Simulation summary

CCHCH(O)CHCCC adsorbed on Ru(10-11) by rev-vdW-DF2 => net Bader charge on the adsorbate -2.00 e, work function change on adsorption (one adsorbate per 0.93 nm²) -0.54 eV, highest harmonic wavenumber of the adsorbate 3005 cm-1